Simulation summary

| Formula | Space group | Functional | Result |
|---|---|---|---|
| ScPdAgZn | #216 | r²SCAN | number of electrons in occupied 3d states per Sc atom 1.9; centre of gravity of the occupied Sc 3d states with respect to the Fermi energy -2.36 eV; number of electrons in occupied 4d states per Pd atom 9.4; centre of gravity of the occupied Pd 4d states with respect to the Fermi energy -3.27 eV; number of electrons in occupied 4d states per Ag atom 9.8; centre of gravity of the occupied Ag 4d states with respect to the Fermi energy -5.53 eV |
| Yb<sub>5</sub>Fe<sub>4</sub>Al<sub>17</sub>Si<sub>6</sub> | #123 | r²SCAN | number of electrons in occupied 5d states per Yb atom 2.4; centre of gravity of the occupied Yb 5d states with respect to the Fermi energy -3.52 eV; number of electrons in occupied 4f states per Yb atom 13.7; centre of gravity of the occupied Yb 4f states with respect to the Fermi energy -0.52 eV; number of electrons in occupied 3d states per Fe atom 7.2; centre of gravity of the occupied Fe 3d states with respect to the Fermi energy -1.98 eV |
| Y<sub>2</sub>Au<sub>3</sub>Ga<sub>5</sub> | #36 | r²SCAN | number of electrons in occupied 4p states per Ga atom 2.3; centre of gravity of the occupied Ga 4p states with respect to the Fermi energy -3.44 eV |
| SrAg<sub>2</sub>Sn<sub>2</sub> | #139 | r²SCAN | number of electrons in occupied 4d states per Ag atom 9.8; centre of gravity of the occupied Ag 4d states with respect to the Fermi energy -5.05 eV; number of electrons in occupied 5s states per Sn atom 1.6; centre of gravity of the occupied Sn 5s states with respect to the Fermi energy -7.09 eV; number of electrons in occupied 5p states per Sn atom 3.0; centre of gravity of the occupied Sn 5p states with respect to the Fermi energy -2.78 eV |
| BaAg2SnAs | I4mm | r²SCAN+rVV10 | number of electrons in occupied 5p states per Ba atom 6.0; centre of gravity of the occupied Ba 5p states with respect to the Fermi energy -13.76 eV; number of electrons in occupied 4d states per Ag atom 9.8; centre of gravity of the occupied Ag 4d states with respect to the Fermi energy -5.00 eV; number of electrons in occupied 5s states per Sn atom 1.6; centre of gravity of the occupied Sn 5s states with respect to the Fermi energy -7.53 eV |
| LaNi<sub>2</sub>O<sub>4</sub> | #15 | r²SCAN+U | number of electrons in occupied 2p states per O atom 4.9; oxygen 2p band centre (filled states only, valence band top at zero) -2.88 eV |
| TiPd8In2 | C2/m | r²SCAN | number of electrons in occupied 3d states per Ti atom 2.6; centre of gravity of the occupied Ti 3d states with respect to the Fermi energy -2.50 eV; number of electrons in occupied 4d states per Pd atom 9.3; centre of gravity of the occupied Pd 4d states with respect to the Fermi energy -2.91 eV; number of electrons in occupied 5s states per In atom 1.1; centre of gravity of the occupied In 5s states with respect to the Fermi energy -6.38 eV |
| Zr<sub>3</sub>RhPtAuZn<sub>3</sub> | #174 | r²SCAN | number of electrons in occupied 5d states per Au atom 9.6; centre of gravity of the occupied Au 5d states with respect to the Fermi energy -5.31 eV; number of electrons in occupied 3d states per Zn atom 9.9; centre of gravity of the occupied Zn 3d states with respect to the Fermi energy -7.34 eV |
| La4Pt5Au2 | P2/m | r²SCAN | number of electrons in occupied 5d states per Au atom 9.6; centre of gravity of the occupied Au 5d states with respect to the Fermi energy -5.00 eV |
| thortveitite-type cobalt pyroarsenate | - | r²SCAN+U | number of electrons in occupied 3d states per Co atom 7.1; cobalt 3d band centre (filled states only, valence band top at zero) -2.35 eV; number of electrons in occupied 4s states per As atom 0.5; arsenic 4s band centre (filled states only, valence band top at zero) -9.50 eV; number of electrons in occupied 4p states per As atom 1.2; arsenic 4p band centre (filled states only, valence band top at zero) -5.77 eV |
| LaAu<sub>4</sub>Al<sub>4</sub> | #137 | r²SCAN | number of electrons in occupied 3p states per Al atom 2.4; centre of gravity of the occupied Al 3p states with respect to the Fermi energy -3.68 eV |
| CsKPbO<sub>3</sub> | #63 | r²SCAN | number of electrons in occupied 6p states per Pb atom 1.0; lead 6p band centre (filled states only, valence band top at zero) -2.42 eV; number of electrons in occupied 2p states per O atom 5.0; oxygen 2p band centre (filled states only, valence band top at zero) -1.10 eV |
| β-LiUO<sub>2</sub>(AsO<sub>4</sub>) | - | r²SCAN | number of electrons in occupied 4p states per As atom 1.1; arsenic 4p band centre (filled states only, valence band top at zero) -4.60 eV; number of electrons in occupied 2p states per O atom 4.7; oxygen 2p band centre (filled states only, valence band top at zero) -2.20 eV |
| VRu | #10 | r²SCAN | number of electrons in occupied 3d states per V atom 3.8; centre of gravity of the occupied V 3d states with respect to the Fermi energy -2.52 eV; number of electrons in occupied 4d states per Ru atom 7.3; centre of gravity of the occupied Ru 4d states with respect to the Fermi energy -3.19 eV |
| RaHgO<sub>2</sub> | #166 | r²SCAN+rVV10 | number of electrons in occupied 5d states per Hg atom 9.6; mercury 5d band centre (filled states only, valence band top at zero) -6.18 eV; number of electrons in occupied 2p states per O atom 5.3; oxygen 2p band centre (filled states only, valence band top at zero) -1.53 eV |
| Ti<sub>2</sub>MnRh<sub>3</sub> | #65 | r²SCAN | number of electrons in occupied 3d states per Ti atom 2.7; centre of gravity of the occupied Ti 3d states with respect to the Fermi energy -3.00 eV; number of electrons in occupied 3d states per Mn atom 5.5; centre of gravity of the occupied Mn 3d states with respect to the Fermi energy -3.28 eV; number of electrons in occupied 4d states per Rh atom 8.4; centre of gravity of the occupied Rh 4d states with respect to the Fermi energy -3.42 eV |
| Y3Zn2Al | P4/mmm | r²SCAN | number of electrons in occupied 4d states per Y atom 2.4; centre of gravity of the occupied Y 4d states with respect to the Fermi energy -1.77 eV; number of electrons in occupied 3d states per Zn atom 9.9; centre of gravity of the occupied Zn 3d states with respect to the Fermi energy -7.18 eV; number of electrons in occupied 3p states per Al atom 2.4; centre of gravity of the occupied Al 3p states with respect to the Fermi energy -1.95 eV |
| KBaHgBi | F-43m | r²SCAN+rVV10 | number of electrons in occupied 3p states per K atom 6.0; potassium 3p band centre (filled states only, valence band top at zero) -14.50 eV; number of electrons in occupied 5p states per Ba atom 6.0; barium 5p band centre (filled states only, valence band top at zero) -13.69 eV; number of electrons in occupied 5d states per Hg atom 10; mercury 5d band centre (filled states only, valence band top at zero) -7.13 eV |
| Zr<sub>4</sub>GeP | #124 | r²SCAN | number of electrons in occupied 3p states per P atom 3.6; centre of gravity of the occupied P 3p states with respect to the Fermi energy -4.40 eV |
| La4PdN2 | Cmcm | r²SCAN | number of electrons in occupied 5d states per La atom 1.8; centre of gravity of the occupied La 5d states with respect to the Fermi energy -2.08 eV; number of electrons in occupied 4f states per La atom 0.2; centre of gravity of the occupied La 4f states with respect to the Fermi energy -2.11 eV; number of electrons in occupied 4d states per Pd atom 9.2; centre of gravity of the occupied Pd 4d states with respect to the Fermi energy -3.47 eV |
| AgSn2Se4 | Fd-3m | r²SCAN+rVV10 | number of electrons in occupied 4d states per Ag atom 9.8; centre of gravity of the occupied Ag 4d states with respect to the Fermi energy -4.38 eV; number of electrons in occupied 5s states per Sn atom 1.5; centre of gravity of the occupied Sn 5s states with respect to the Fermi energy -7.73 eV; number of electrons in occupied 5p states per Sn atom 2.0; number of electrons in occupied 4p states per Se atom 4.5 |
| C13H19ClINO | P-1 | r²SCAN+rVV10 | number of electrons in occupied 2p states per C atom 2.8; carbon 2p band centre (filled states only, valence band top at zero) -5.30 eV; number of electrons in occupied 1s states per H atom 0.6; hydrogen 1s band centre (filled states only, valence band top at zero) -5.57 eV; number of electrons in occupied 2p states per O atom 4.5; oxygen 2p band centre (filled states only, valence band top at zero) -4.20 eV |
| titanium(III) phosphate (TiPO<sub>4</sub>) | #15 | r²SCAN+U | number of electrons in occupied 3d states per Ti atom 2.1; titanium 3d band centre (filled states only, valence band top at zero) -3.95 eV; number of electrons in occupied 3p states per P atom 1.0; phosphorus 3p band centre (filled states only, valence band top at zero) -8.01 eV; number of electrons in occupied 2p states per O atom 5.0; oxygen 2p band centre (filled states only, valence band top at zero) -5.73 eV |
| Ca<sub>5</sub>Ga<sub>2</sub>Sb<sub>6</sub> | #55 | r²SCAN+rVV10 | number of electrons in occupied 4s states per Ga atom 1.2; gallium 4s band centre (filled states only, valence band top at zero) -7.21 eV; number of electrons in occupied 4p states per Ga atom 2.2; number of electrons in occupied 5s states per Sb atom 1.7; antimony 5s band centre (filled states only, valence band top at zero) -9.26 eV; number of electrons in occupied 5p states per Sb atom 4.2 |